Computed values

formula	system	method	remark	energy relative to AbA BaC stacking [meV per unit cell]	interlayer spacing between the facing atomic planes [Å]	electrostatic potential step (vacuum above minus below) [mV]
bilayer of PtSSe (Se-Pt-S from the bottom) on H-MoTe2 in AbA AcB stacking	stacking notation starts at the bottom, capitals mark anions, common in-plane lattice imposed on the layers	r2SCAN+rVV10	not checked against measurements	83.27	4.024	-789.2